First-principles data

According to HSE06, a lithium-for-aluminum substitution adjacent to hydrogen in an interstitial position in aluminum nitride (charge +1, spin 1, about Cs symmetry, nucleus: Al with 4 N at 1.86 to 1.94 Å and 1 Li at 2.54 Å, 1.94 Å from the atom with the most spin, mean of 2 alike) (remark: the ground state is unsure) has a quadrupole coupling constant C_Q(²⁷Al) of 8.98 MHz, a nuclear quadrupole coupling asymmetry η of 0.37, a Voronoi spin population of the atom of 0.001 electrons, a local s-channel spin population (PAW-sphere projection) of -0.003 electrons, an atomic p spin population ρ_p (PAW sphere) of -0.003 electrons and an integrated d spin density inside the atomic PAW sphere of 0.005 electrons.
At the HSE06 level, a carbon-for-aluminum substitution adjacent to a germanium-for-aluminum substitution in alpha-alumina (charge +1, spin 1/2, about C3 symmetry, nucleus: Al with 6 O at 1.88 to 1.96 Å, 2.75 Å from the atom with the most spin) shows a quadrupole coupling constant C_Q(²⁷Al) of 1.84 MHz, a nuclear quadrupole coupling asymmetry η of 0.00, a Voronoi spin population of the atom of 0.011 electrons, a local s-channel spin population (PAW-sphere projection) of -0.001 electrons and an integrated d spin density inside the atomic PAW sphere of 0.002 electrons.